DFT results

* SiH2Cl2* → SiH2Cl* + Cl* on Ni/Si-terminated NiSi(111) with 1.3 iPr-amd per nm², 1.54 nm² cell, iPr-amd: N,N'-diisopropylacetamidinate: harmonic transition-state theory on optB88-vdW//rev-vdW-DF2 (remark: the same calculation in rev-vdW-DF2 missed its lab check on clean surfaces' barriers) log10 k_fwd (s⁻¹) at 200 °C 5.7, log10 k_fwd (s⁻¹) at 300 °C 6.7, log10 k_fwd (s⁻¹) at 400 °C 7.5, lg(k_rev/s⁻¹) at 300 °C, site-normalised, unit coverages -2.5, log10 of the probability of reaction per impinging gas molecule at 300 °C, provided the layer does not block it -3.5
* otherwise H-terminated Si(110), reaction Ge2H5* + H* → GeH2* + GeH4(g) (elimination from an adsorbed fragment; the group's GeH3 leaves with the other site's H, and its Ge atom bonds to that site) at two bonded surface atoms (Si-Ge2H5 and Si-H), simulation cell of area 1.25 nm²: HSE06-D3(BJ)//r2SCAN+rVV10 (remark: not checked against measurements; a higher saddle may lie on the way; the saddle covers only part of the step) Ea 2.75 eV, E(TS) − E(adsorbed products) 1.00 eV
* interstitial O near the interface of amorphous HfO2 on amorphous Al2O3, 1.8 Å into the amorphous HfO2 from interface 1, bonded to 2 Al + 1 O at charge +2, bonded to 4 Al at charge -2: TASK (remark: one site in one model; a metastable level in HSE06; not converged with the cell's size; its depth differs with its charge; the same calculation in HSE06 missed its lab check) E(-1/-2) − EV, with EV of amorphous HfO2 1.14 eV
* Ni(tmeda)Cl2* + AlH(CH3)2* → Ni(tmeda)Cl* + AlH(CH3)2Cl* on Al-terminated Ni2Al3(10-11), tmeda: tetramethylethylenediamine: harmonic transition-state theory on RPBE//rev-vdW-DF2 (remark: a lower path, on which other bonds change too, may exist; a much lower path may exist) log10 of the forward rate coefficient in s⁻¹ per surface site at 200 °C, for unit coverages of the reactants 2.4, log10 of the forward rate coefficient in s⁻¹ per surface site at 300 °C, for unit coverages of the reactants 4.3, log10 of the forward rate coefficient in s⁻¹ per surface site at 400 °C, for unit coverages of the reactants 5.5, lg(k_rev/s⁻¹) at 300 °C, site-normalised, unit coverages -0.7
* atomic H adsorbed on Si-terminated NiSi2(111) precovered with 9.5 Cl per nm², 1.15 nm² cell: rev-vdW-DF2 (remark: the surface itself rearranges) net atoms-in-molecules (AIM) charge of the adsorbate -0.52 e, adsorption-induced work function shift Δφ -0.10 eV, highest adsorbate normal-mode frequency (harmonic approximation) 1582 cm-1
* hexagonal BN, pair made of B-site C and N-site O (C_B–O_N), at the measured lattice, charge 0, atom: B with 1 O at 1.39 Å and 2 N at 1.44 to 1.46 Å, 1.4 Å from the defect: r2SCAN ΔSCF (remark: such values missed their lab check, which had only other elements) B 1s core-level binding energy shift from the defect-free crystal 0.88 eV, initial-state B 1s binding-energy shift with respect to the pristine crystal 0.74 eV, ΔEB(B 1s) due to final-state effects (vs. the pristine host) 0.14 eV
* H_O (one H in an O vacancy) in amorphous In2O3, modelled in 150-atom cells, EF at the conduction band edge, referenced to half the total energies of O2 and H2: DFT-r2SCAN (remark: a learned potential made the glass; not checked against measurements; some of its traps are shallow in r2SCAN, and may ionise in a larger cell) σ(E_f) over sites, q = -1 0.88 eV
* cubic ZnS, Zn-site Sn (Sn_Zn), most stable configuration of each charge state: DFT-HSE06 (remark: not checked against measurements) Fermi level above EV at which the stable charge state changes between +2 and +1, for a hydrostatic volume change of -1.5% 1.618 eV, Fermi level above EV at which the stable charge state changes between +2 and +1, for a hydrostatic volume change of +1.5% 1.622 eV, Fermi level above EV at which the stable charge state changes between +2 and +1, with -2% biaxial strain in the (001) plane 1.559 eV, Fermi level above EV at which the stable charge state changes between +2 and +1, with +2% biaxial strain in the (001) plane 1.525 eV, ε(+2/+1) − E_VBM under [110] uniaxial stress at -1% strain 1.574 eV, ε(+2/+1) − E_VBM under [110] uniaxial stress at +1% strain 1.591 eV
* TiN (space group Fm-3m, no. 225), ordered substitutional alloy with O occupying 1/8 of the N sites, neutral Ti8N7O cell of symmetry Fm-3m, in tension along [100], other stresses relaxed: DFT-PBEsol σ_true at 1% tensile strain 5.32 GPa, σ_true at 2.5% tensile strain 12.0 GPa, σ_true at 5% tensile strain 20.2 GPa, σ_true at 7.5% tensile strain 26.0 GPa, σ_true at 10% tensile strain 29.6 GPa, σ_true at 12.5% tensile strain 30.8 GPa
* PdSi (space group Pnma), free-standing 0.87 nm diameter [010] nanowire, 14 atoms per repeat, as Pd7Si7, 300 K, current along the wire: PBEsol on rescaled r2SCAN geometries (remark: not checked against measurements) ballistic Landauer conductance 3.98 G₀, specific ballistic conductance Gb/A 0.519 ×10¹⁵ S/m², Sharvin conductance per unit area relative to the bulk value 1.04, conductivity ratio σ/σ_bulk assuming equal, constant relaxation times 0.576
* β-Si3N4(0001) with 6.0 NH2 and 6.0 NH per nm², band of the N-H stretch of NH bonded to two Si (one mode per cell) at the reacting site after the step N-H* + HfBr4 → N-HfBr3* + HBr, 1.5 nm² cell: r2SCAN+rVV10 (remark: not checked against measurements; the product may have lower forms) IIR per cell (E ⊥ surface) 1.4 km/mol
* 2H-WSe2, Se-site Cl (Cl_Se), M_tot = 0 μ_B at q = +1, M_tot = 1 μ_B at q = 0: HISS (remark: such values missed their lab check) vertical transition energy for radiative electron capture, initial charge state +1 0.19 eV, vertical photoionisation energy for electron release from charge state 0 0.85 eV, Eem for hole capture at q = 0 (vertical, if radiative) 0.69 eV, optical ionization energy (vertical) for hole detrapping from charge +1 1.35 eV
* C diffusion in Mo (bulk): DFT-PBEsol (remark: the same calculation in r2SCAN missed its lab check) migration barrier of interstitial C 1.33 eV
* Hf0.75Zr0.25O2:Mg (Pca2₁, 6.25% cation-site substitution, 3.12% of O sites vacant for charge balance), stress-free, one Hf23Zr7Mg2O62 SQS, monodomain, 1 = long axis, 3 = polarization direction with fluorite as the nonpolar reference: DFT-PBEsol (remark: not checked against measurements) elastic tensor component C11 350 GPa, elastic tensor component C22 371 GPa, elastic tensor component C33 381 GPa, elastic tensor component C23 128 GPa, elastic tensor component C13 111 GPa, elastic tensor component C12 141 GPa
* CH at the Se site of a free-standing CdI2-type (1T) SnSe2 monolayer: rev-vdW-DF2 (remark: not checked against measurements) formation energy when neutral (from graphite, H2 gas and solid Se) 2.98 eV
* Si0.5Ge0.5(100)-2×1 with one H saturating the dangling bond of each dimer atom, etch step (*Ge)2(*SiH)Ge• + FNO(g) → (*Ge)2(*SiH)GeF + NO(g) (the dangling bond taking F from FNO), in-plane cell area of 1.22 nm²: HSE06-D3(BJ)//r2SCAN+rVV10 (remark: not checked against measurements; one random arrangement of the alloy) energy of reaction from infinitely separated reactants to surface-bound products prior to desorption -2.23 eV